MgAl$_{4}$(10$\bar{1}$1) surface (R$\bar{3}$m, #166), thickness t = 5.0 Å; DFT-PBE; surface energy σ 0.80 J/m²
YNb5VSn6 (Cmm2); DFT (LDA) (remark: doubtful: it includes the strain energy of another functional's geometry); alloy formation enthalpy from the P6/mmm parent compounds YNb$_{6}$Sn$_{6}$ and YV$_{6}$Sn$_{6}$ 10.34 meV atom⁻¹